First-principles data

crystal & system & theory & remark & result \\
\hline
N on O's site near the interface of SiO2 on the polar faces of GaN & 2.0 Å into the amorphous SiO2 from interface 2, the N face, (000-1), of GaN against SiO2, at a site bonded to 1 Ga + 1 Si & TASK & one site in one model; the same calculation in HSE06 missed its lab check & defect transition level (+2/+1) above E_V of GaN 0.19 eV; defect transition level (+1/0) above E_V of GaN 0.69 eV; defect transition level (0/-1) above E_V of GaN 1.62 eV \\
dangling bond on an N atom bonded to two Si, near Si3N4/polar-GaN interfaces & Si3N4/GaN interface #2 (N-polar, (000-1)), 4.6 Å on the amorphous Si3N4 side & HISS & one site in one model; the defect moves or rebonds away from this site; the same calculation in HSE06 missed its lab check & defect transition level (+1/0) above E_V of GaN 1.10 eV \\